GeSe (germanium selenide) (P2₁/m), at the lattice parameters of SnSe by DFT-LDA -> ω_max(Γ) of the simulation cell 198.0 cm-1
BaCu2Te2 (P-3m1) by SevenNet-l3i5 (machine-learned potential) -> lowest optical-branch frequency at the BZ center (negative for an imaginary mode) 30.00 cm-1
Ta2Cu (I4/mmm) by revTPSS -> density of states within about 0.2 eV of the Fermi energy 0.736 states/eV per atom, average vF 4.833 10⁵ m/s
ZnCrF6 (R-3) by r²SCAN -> largest on-site spin moment 1.733 μB